First-principles data

DFT-r2SCAN gives an O atom (neighbours Ga at 1.85 Å (which has 4 O), Ga at 1.87 Å (4 O), In at 2.12 Å (5 O); 2.42 Å from the defect) at an O vacancy (charge +2; the missing O was bonded to 2 In and 1 Ga; nearest metals Ga at 2.1 Å, In at 2.2 Å, In at 2.3 Å, In at 3.2 Å and Zn at 3.3 Å) in amorphous indium gallium zinc oxide with an atomic ratio of In:Ga:Zn = 3:1:1 (remark: such values missed their lab check; a learned potential made the glass; includes a lasting rearrangement of the glass) a nuclear quadrupole coupling constant C_Q of ¹⁷O of 5.08 MHz and an EFG tensor asymmetry of 0.08.
DFT-r2SCAN predicts that Mg solute at the Σ9 (221)[11̄0] STGB in fcc Rh (taking the place of rhodium atoms, 4.62 solute atoms per square nanometre) has a smallest distance between an magnesium atom and any rhodium atom of 2.68 Å, a minimum Mg–Mg separation of 2.69 Å, a Bader charge of the Mg solute of 1.59 e and a change in grain boundary normal expansion with respect to the clean boundary of 0.04 Å.
rev-vdW-DF2//r²SCAN+rVV10 gives the reaction B(CH3)3(g) → B(CH3)2* + CH3* (dissociative adsorption) at the two atoms of one dimer (bare Si and bare Si) on otherwise Cl-terminated Si(001)-(2×1) (periodic cell with a 2.36 nm² cross section) (remark: not checked against measurements) a binding energy of the reactant to the surface (negative if bound) of -0.40 eV and a final-state energy referenced to the separated reactants of -2.09 eV.
PBEsol ΔSCF on r²SCAN+rVV10 geometries gives a surface Al atom (bonded to 3 N, and to I of the adsorbate; 0.1 Å below the adsorbate-free surface's top heavy atom) beside reacted SiH2I2 (split into H2ISi (on Al and N) and I (on Al)) on pristine AlN (101̄0) facet (surface concentration Γ = 1.08 nm⁻²) (remark: its lab check passed, but had no case like this; its calibration, in a metal, may not carry over; other products may be lower) an E_B(Al 2p3/2) (adsorbate-free surface E_vac = 0, calibrated to one experimental line) of 77.74 eV.
LDA on PBEsol geometries predicts that palladium atoms randomly occupying ruthenium lattice sites in cubic intermetallic RuAl (Pm3̄m) (concentration 6% on the ruthenium sublattice, 2.8 per 100 sites overall) has an electronic density of states at the Fermi energy, N(E_F) of 0.76 states/(eV atom).
HSE06 on r²SCAN geometries predicts that a Ga atom (bonded to 4 O at 1.82 to 1.95 Å) in amorphous gallium-zinc oxide (1:5 Ga:Zn) (defect-free, melt-quenched sample 3) (remark: such values missed their lab check; a learned potential made the glass) has a ⁷¹Ga NMR quadrupolar coupling parameter C_Q of 23.2 MHz.
r²SCAN+rVV10 gives the etch step (*Ge)2GeF2 + Cl(g) → (*Ge)GeClF2 + *Ge• (Cl• breaking the Ge-Ge back bond; once the site has reacted with 1 F2) on Ge(111):F with one F per top Ge (lateral cell area of 1.25 nm²) (remark: an adsorbed atom starts beneath the surface; the path was followed in a higher electronic state) a d(Ge–Cl) of the new bond in the product of 2.10 Å.
HSE06 on r²SCAN geometries gives interstitially incorporated Sn in amorphous Si₂N₂O (defect charge 0, energetically preferred site of each cell, arithmetic mean over cells) (remark: not checked against measurements; a learned potential made the glass; the guest binds to a flaw of the glass in some cells) an incorporation energy relative to an isolated Sn atom of -1.39 eV.